First-principles data

Within PBEsol ΔSCF on r2SCAN+rVV10 geometries, a surface Ge atom (bonded to 3 Ge, and to C of the adsorbate; 0.4 Å below the adsorbate-free surface's top heavy atom) beside reacted AlEt3 (split into C4H10Al (on Ge) and C2H5 (on Ge)) on clean Ge(100)-p(2×2) surface with asymmetric dimers (at a coverage of 0.78/nm²) (remark: its lab check passed, but had no case like this; a 3p hole stands in for the 3d one; other products may be lower) is found to have a core-level Ge 3d5/2 binding energy (from the vacuum level of the adsorbate-free surface, calibrated to one measured line) of 33.74 eV and a core-level Ge 3d5/2 binding-energy shift (relative to the substrate's own line) of -0.08 eV. Within HSE06 ΔSCF on r2SCAN+rVV10 geometries, a surface Ge atom (bonded to 2 H and 2 Ge; 0.1 Å above the adsorbate-free surface's top heavy atom) beside reacted tBuOH (split into C4H9O (on Si) and H (on Ge)) on H:Si0.5Ge0.5(100)-(2×1) with both atoms of every dimer singly H-terminated (at a coverage of 0.82/nm²) (remark: one random arrangement of the alloy; a 3p hole stands in for the 3d one; other products may be lower) is found to have a core-level Ge 3d5/2 binding energy (from the vacuum level of the adsorbate-free surface, calibrated to one measured line) of 34.06 eV and a core-level Ge 3d5/2 binding-energy shift (relative to the substrate's own line) of 0.37 eV. Within r2SCAN ΔSCF on r2SCAN+rVV10 geometries, a Ge atom (in F2Ge; bonded to 2 F, and to 2 O of the surface) of the adsorbed product of the step O-H* + O-GeF3* → (O)2GeF2* + HF (earlier: GeF4 binds at O-H and loses F as HF) on amorphous SiO2 with 4.1 OH per nm² (coverage 0.69 per nm²) (remark: its lab check passed, but had no case like this; one small patch, and a learned potential made the glass; the surface is metastable, as it has a lower form; a 3p hole stands in for the 3d one; the product may have lower forms) is found to have a core-level Ge 3d5/2 binding energy (from the vacuum level of the adsorbate-free surface, calibrated to one measured line) of 39.43 eV.